Computed values

## ZrGeTe4 (Cmc21, no. 36), strained +2.25% in shear between [100] and [001]
HSE06@PBE results
calculated lowest direct band-gap energy E_dir: 0.779 eV

## MoSeTe (P-3m1, no. 164), (0001) biaxial strain, ε = -1.2%
HSE06@PBE results
calculated lowest direct band-gap energy E_dir: 1.771 eV